Calculated properties

Within PET-MAD, harmonic, on a structure that the potential relaxed and DFT didn't, cubic barium scandium protactinium oxide (Ba2ScPaO6) (space group Fm-3m) is found to have a minimum optical mode frequency at Γ from a machine-learning force field (MLFF, imaginary modes negative) of -152 cm⁻¹, a ML-potential frequency of the top Gamma-point phonon excluding the LO shift of 799 cm⁻¹, a lowest cell-doubling zone-boundary phonon frequency (MLIP, imaginary modes shown as negative) of -132 cm⁻¹, a largest imaginary phonon frequency from a machine-learning potential (given as negative, 0 if none) of -152 cm⁻¹, a maximum phonon frequency (machine-learning potential) of 801 cm⁻¹ and an octahedral rotation mode frequency from a machine-learning interatomic potential (negative values denote imaginary modes) of -152 cm⁻¹.

Within r²SCAN, tetragonal nickel platinum silicide (NiPtSi) (space group P4/nmm) is found to have a D_calc of 12.34 g/cm^3, a decomposition energy (negative if stable) of -7 meV atom⁻¹, a cohesive energy of 5.66 eV per atom and a density of states at the Fermi level of 0.11 per eV per atom.

Within r²SCAN, tetragonal potassium sodium manganese iodide (KNaMnI4) (space group I-4) is found to have an enthalpy of formation of -1.2 eV per atom.

Within r²SCAN, orthorhombic tin ruthenium selenide (SnRuSe) (space group Pmn21) is found to have a bulk modulus of 122 GPa.

Within r²SCAN, orthorhombic Ba2PoO4 (space group Cmce) is found to have a calculated energy band gap of 0.6 eV.

tetragonal intermetallic Zr2AgCd (space group P4/mmm) was studied in optB86b-vdW, where its D_calc equals 8.32 g/cm^3, its decomposition energy (negative if stable) equals 50 meV atom⁻¹ and its density of states at the Fermi level equals 0.93 per eV per atom.

Within r2SCAN+D4, PtIBr (space group P21/c) is found to have a D_calc of 7.36 g/cm^3 and a decomposition energy (negative if stable) of 14 meV atom⁻¹.

BaAl2Te4 (space group P4/nbm) was studied in GGA-PBE, where its enthalpy of formation equals -0.9 eV per atom.